Simulation summary

At the HSE06 hybrid DFT level, the Be_B–Vac_N complex in zinc-blende BN (charge +1, spin 1/2, about C3v symmetry, nucleus: B with 4 N at 1.52 to 1.59 Å, 2.58 Å from the atom with the most spin, mean of 6 alike) (remark: in a test radical the isotropic part was over 25% off the all-electron value) shows a ¹¹B isotropic HFCC of 1.14 MHz and a b(¹¹B) (A∥ = a + 2b) of 0.62 MHz.